Calculations on CdSnSTe in R3m with PET-OMat-S (machine-learned potential) yield a bulk modulus of 23 GPa.